{"formula": "ZrSi₂", "sg": "Cmcm", "case": "Ar hopping between interstitial positions, kick-out ground state (Ar replacing Si), along [100], the fastest direction, Ar partial pressure 1 bar, assuming infinite dilution and no compound", "xc": "PBEsol + harmonic transition-state theory on rescaled r2SCAN geometries and vibrations", "remark": "not checked against measurements; the small cell strains the saddle, raising its energy; one saddle of the network is mostly a move of host atoms, with an assumed prefactor; reaching this path from the most stable site may cost more", "log₁₀ of the permeability Φ (atoms m⁻¹ s⁻¹) at 100 °C": -105.5, "log₁₀ of the permeability Φ (atoms m⁻¹ s⁻¹) at 400 °C": -51.8, "log₁₀ of the permeability Φ (atoms m⁻¹ s⁻¹) at 800 °C": -26.8}
{"formula": "zircon-type ZrSiO₄", "case": "Ru substituting for Si", "xc": "DFT-HSE06", "zero-phonon line for hole capture in charge state -1 [eV]": 3.67, "relaxation energy for hole capture in charge state -1 [eV]": 0.97, "mean phonon energy ħω for hole capture at q = -1 [meV]": 83, "Huang–Rhys factor (lower bound) for hole capture in the -1 charge state": 11.6, "crossing-point barrier for nonradiative multiphonon hole capture by the center in charge state -1 [eV]": 1.89, "PL peak position for radiative hole capture by the -1 charge state [eV]": 2.70}
{"formula": "rearranged form of bare β-Ga2O3(010), then modified (O replaced by 2 Cl: 0.7 per nm²)", "case": "recoil ejection of GaCl from the surface, one trajectory at a recoil energy of 10.31 eV, collective outward-normal kick to GaCl including bridging ligands, 3 Ga-O and 1 Cl-Ga surface bonds, Ga 0.93 Å below the highest atom, 1.37 nm² cell, 0 K, departing species defined as the kicked atoms and any ligands hanging on them, excluding any that split off", "xc": "r2SCAN molecular dynamics", "M_frag (atomic spheres) at 148.15 fs [μB]": 0.00, "M_frag (atomic spheres) at 193.15 fs [μB]": 0.00}
{"formula": "Hf₀.₅Zr₀.₅O₂ in the monoclinic P21/c phase, Al substituting on 6.25% of cation sites and F on 3.12% of anion sites", "case": "zero pressure, one Hf₁₅Zr₁₅Al₂O₆₂F₂ SQS", "xc": "DFT-r2SCAN", "remark": "not checked against measurements", "⟨ε_∞⟩": 4.55}
{"formula": "α-quartz SiO2(10-10) with 7.6 vicinal silanols per nm²", "case": "intact adsorbed InMe3, coverage 0.76 per nm²", "xc": "r2SCAN on r2SCAN+rVV10 geometries", "adsorbate-induced vacuum level shift relative to the adsorbate-free surface [eV]": -0.10}
{"formula": "ZrHfO₄", "sg": "Pc", "case": "F-Sc pair (F_O–Sc_Hf), polar orthorhombic phase, Hf and Zr in alternate (001) planes, charge -1, spin 1/2, on the O site with 2 Hf and 1 Zr at a mean 2.11 Å, about C1 symmetry, nucleus: Zr with 6 O at 2.08 to 2.27 Å and 1 F at 2.34 Å, with the most spin", "xc": "DFT-HSE06", "remark": "not checked against measurements; the sign means little, as η is near 1", "e²qQ/h (⁹¹Zr) [MHz]": -40.3, "asymmetry parameter of the electric-field-gradient (EFG) tensor": 0.96}
{"formula": "antipolar orthorhombic (Pbca) HfO₂ co-doped with 3.12 cat.% Al and 3.12 cat.% P", "case": "zero pressure, one Hf₃₀AlPO₆₄ SQS", "xc": "DFT (LDA)", "remark": "not checked against measurements", "minimum pseudocubic lattice parameter [Å]": 4.943, "intermediate pseudocubic lattice constant [Å]": 5.005, "longest pseudocubic lattice constant [Å]": 5.168}
{"formula": "TaSi₂", "sg": "P6₂22", "case": "In substituting for Ta", "xc": "PBEsol on r2SCAN geometries", "remark": "not checked against measurements", "solution energy of In relative to bulk In and bulk Ta [eV]": 4.77}
{"formula": "4H-SiC", "case": "B-vacancy pair (B_C–V_C), both on k sites of C, spin moment 1 μB in charge state 0 and 0 μB in charge state -1", "xc": "DFT-r2SCAN", "remark": "such values missed their lab check", "PL FWHM (0 K, hole capture, initial charge -1) [eV]": 0.40}
{"formula": "Al₃GaP₄", "sg": "P-43m", "case": "Au substituting for Ga, ordered alloy", "xc": "DFT-HSE06", "remark": "spin-orbit coupling matters here, and is left out; less sure for a partly filled d or f shell", "trap level E_t − E_v (+1/0) [eV]": 0.20, "trap depth E_c − E_t (+1/0) [eV]": 2.11, "trap level E_t − E_v (0/-1) [eV]": 0.90, "trap depth E_c − E_t (0/-1) [eV]": 1.41, "trap level E_t − E_v (-1/-2) [eV]": 1.34, "trap depth E_c − E_t (-1/-2) [eV]": 0.96}
{"formula": "beta-Si₃N₄", "sg": "P6₃/m", "case": "C-Ge pair (C_Si–Ge_Si), energetically preferred configuration in each charge state", "xc": "DFT-HSE06", "remark": "the supercell may bias an open shell's anisotropy; a charge isn't stable at this strain; not checked against measurements", "(-1/-2) charge transition level above the VBM at -1.5% hydrostatic volume change [eV]": 4.240, "ε(-1/-2) − E_VBM at +2% biaxial (001) strain [eV]": 3.943}
{"formula": "a 6-atom Re cluster on Pt(111)", "case": "unreacted with the surface", "xc": "DFT-PBEsol", "remark": "the same calculation in r2SCAN+rVV10 missed its lab check", "energy difference between heaped or upright and flat-lying structures (former minus latter) [eV]": 0.42}
{"formula": "HfO₂", "sg": "Pca2₁", "case": "La-N pair (La_Hf–N_O), energetically preferred configuration in each charge state", "xc": "DFT-HSE06", "remark": "the supercell may bias an open shell's anisotropy; a charge isn't stable at this strain; not checked against measurements", "ε(+2/+1) − E_VBM at -2% biaxial (001) strain [eV]": 1.895}
{"formula": "AlAs", "sg": "F-43m", "case": "shear plane (111), shear direction [-1-12], remaining stresses zero", "xc": "DFT-r2SCAN", "Al-As bond length (most elongated bond of this type) under a shear strain of 17.5% [Å]": 2.493, "Al-As bond length (most elongated bond of this type) under a shear strain of 21% [Å]": 2.512, "Al-As bond length (most elongated bond of this type) under a shear strain of 24.5% [Å]": 2.536, "Al-As bond length (most elongated bond of this type) under a shear strain of 28% [Å]": 2.568}
{"formula": "zinc blende AlN with C on 4.17% of the anion sites and O on 4.17% of the anion sites", "case": "no external stress, supercell composition Al₄₈C₂N₄₄O₂", "xc": "DFT-PBEsol", "remark": "not checked against measurements", "a-axis length [Å]": 4.386}
{"formula": "gaseous GeMe3(SiCl3)", "case": "name: trimethyl(trichlorosilyl)germane", "xc": "G0W0@ωB97X-D3(BJ)//ωB97X-D3(BJ)", "IE of occupied level 7, numbered from the top with degenerate levels merged [eV]": 14.1, "IE of occupied level 8, numbered from the top with degenerate levels merged [eV]": 14.5, "IE of occupied level 9, numbered from the top with degenerate levels merged [eV]": 14.6, "IE of occupied level 10, numbered from the top with degenerate levels merged [eV]": 14.9, "IE of occupied level 11, numbered from the top with degenerate levels merged [eV]": 16.2, "IE of occupied level 12, numbered from the top with degenerate levels merged [eV]": 17.8}